Simulation summary

| crystal | functional | remark | activation energy for adatom hopping along the easiest direction [eV] | exchange-mechanism migration barrier of the adatom at the surface [eV] |
|---|---|---|---|---|
| lone Mo adatom on the Ru-alloyed Cu(100) surface, with Ru in 25% of top-layer sites | r²SCAN+rVV10 | not checked against measurements; a lower route may have been missed; a lower site may have been missed; the adatom is metastable, as it's lower once it enters or rearranges the surface; it may sink or react before it hops; the slab's magnetism may be an artefact; the added element's arrangement is assumed | 1.036 | 0.362 |